Simulation summary

compound	system	method	remark	result
reaction H₂O + SiH₂(SiH₃)₂ → SiH₂(OH)(SiH₃) + SiH₄ in aqueous solution	undissociated solutes at 1 mol L⁻¹ in pure water, no explicit solvent molecules	ωB97M-V/SMD//B3LYP-D4	checked against only a few measurements	Gibbs free energy of reaction at 25 °C -72.9 kJ/mol; electronic reaction energy -57.0 kJ/mol
reaction SiF₂(OSiH₃)₂ + H₂O₂ → SiF₂(OOH)(OSiH₃) + SiH₃(OH) in aqueous solution	undissociated solutes at 1 mol L⁻¹ in pure water, no explicit solvent molecules	r²SCAN-D4/SMD//B3LYP-D4	checked against only a few measurements	Gibbs free energy of reaction at 25 °C 38.9 kJ/mol
aqueous reaction H2O + H16OSi10 (SMILES O[Si]12[SiH2][SiH]3[SiH2][SiH]([SiH2][SiH]([SiH2]3)[SiH2]1)[SiH2]2) → H18O2Si10 (SMILES O[Si]1(O)[SiH2][SiH]2[SiH2][SiH]([SiH3])[SiH2][SiH]([SiH2]2)[SiH2]1)	undissociated solutes at 1 mol L⁻¹ in pure water, no explicit solvent molecules	PBE0-D3(BJ)/SMD//B3LYP-D4	checked against only a few measurements	Gibbs free energy of reaction at 25 °C -37.1 kJ/mol
reaction H₂O + SiH₂Br(SiH₃) → HBr + SiH₂(OH)(SiH₃) in aqueous solution	undissociated solutes at 1 mol L⁻¹ in pure water, no explicit solvent molecules	ωB97M-V/C-PCM//B3LYP-D4	checked against only a few measurements	Gibbs free energy of reaction at 25 °C 5.1 kJ/mol
reaction CH₃C(O)OOH + GeH(OH)(SiH₃)₂ → CH₃COOH + GeH(OH)(SiH₃)(OSiH₃) in aqueous solution	undissociated solutes at 1 mol L⁻¹ in pure water, no explicit solvent molecules	ωB97M-V/SMD//B3LYP-D4	checked against only a few measurements	Gibbs free energy of reaction at 25 °C -450.5 kJ/mol; electronic reaction energy -457.3 kJ/mol
conversion of HF + SiF₃(OAs(OH)₂) to SiF₄ + As(OH)₃ in water	undissociated solutes at 1 mol L⁻¹ in pure water, no explicit solvent molecules	DLPNO-CCSD(T)/CBS//B3LYP-D4 plus ωB97M-V/SMD solvation	checked against only a few measurements; the continuum hydrates HF too weakly	Gibbs free energy of reaction at 25 °C -18.5 kJ/mol
reaction H₃PO₄ + Ti(OH)₃(OTiF₃) → TiF₃(OP(O)(OH)₂) + Ti(OH)₄ in aqueous solution	undissociated solutes at 1 mol L⁻¹ in pure water, no explicit solvent molecules	r²SCAN-D4/SMD//B3LYP-D4	checked against only a few measurements	Gibbs free energy of reaction at 25 °C 25.1 kJ/mol
reaction HF + SiH(OH)(SiH₃)₂ → SiF(OH)(SiH₃)₂ + H₂ in aqueous solution	undissociated solutes at 1 mol L⁻¹ in pure water, no explicit solvent molecules	r²SCAN-D4/SMD//B3LYP-D4	checked against only a few measurements; the continuum hydrates HF too weakly	Gibbs free energy of reaction at 25 °C -111.8 kJ/mol
reaction H₂O + Ge(OH)₂(SiH₃)₂ → Ge(OH)₃(SiH₃) + SiH₄ in aqueous solution	undissociated solutes at 1 mol L⁻¹ in pure water, no explicit solvent molecules	PBE0-D3(BJ)/SMD//B3LYP-D4	checked against only a few measurements	Gibbs free energy of reaction at 25 °C -27.2 kJ/mol
reaction H₂O₂ + Si₂H₆ → H₂O + SiH₃(OSiH₃) in aqueous solution	undissociated solutes at 1 mol L⁻¹ in pure water, no explicit solvent molecules	LC-ωPBE-D3(BJ)/SMD//B3LYP-D4	checked against only a few measurements	Gibbs free energy of reaction at 25 °C -490.9 kJ/mol
the aqueous reaction NH2OH + Si(NH2)3(NHSiH3) → Si(NH2)3(ONH2) + SiH3(NH2)	undissociated molecules at 1 mol/L in pure water, no explicit solvent	PBE0-D3(BJ)/SMD//B3LYP-D4	checked against only a few measurements	Gibbs free energy of reaction at 25 °C -22.9 kJ/mol
reaction CH₃C(O)OOH + SiH₃(GeH₃) → CH₃COOH + GeH₂(OH)(SiH₃) in aqueous solution	undissociated solutes at 1 mol L⁻¹ in pure water, no explicit solvent molecules	DLPNO-CCSD(T)/CBS//B3LYP-D4 plus ωB97M-V/SMD solvation	checked against only a few measurements	Gibbs free energy of reaction at 25 °C -361.1 kJ/mol
reaction H₂O + Si(OH)₃(NHSiF₃) → Si(OH)₃(NH₂) + SiF₃(OH) in aqueous solution	undissociated solutes at 1 mol L⁻¹ in pure water, no explicit solvent molecules	PBE0-D3(BJ)/SMD//B3LYP-D4	checked against only a few measurements	Gibbs free energy of reaction at 25 °C -29.8 kJ/mol
reaction H₂O₂ + Si(GeH₃)₃(SiH₂OH) → H₂O + Si(GeH₃)₃(OSiH₂OH) in aqueous solution	undissociated solutes at 1 mol L⁻¹ in pure water, no explicit solvent molecules	LC-ωPBE-D3(BJ)/SMD//B3LYP-D4	checked against only a few measurements	Gibbs free energy of reaction at 25 °C -491.6 kJ/mol
reaction H₂O₂ + SiH(OH)₂(SiH₃) → H₂O + Si(OH)₃(SiH₃) in aqueous solution	undissociated solutes at 1 mol L⁻¹ in pure water, no explicit solvent molecules	PBE0-D3(BJ)/SMD//B3LYP-D4	checked against only a few measurements	Gibbs free energy of reaction at 25 °C -442.6 kJ/mol
reaction H₂O + GeH₂(OH)(GeH₃) → GeH₄ + GeH₂(OH)₂ in aqueous solution	undissociated solutes at 1 mol L⁻¹ in pure water, no explicit solvent molecules	ωB97M-V/C-PCM//B3LYP-D4	checked against only a few measurements	Gibbs free energy of reaction at 25 °C -21.2 kJ/mol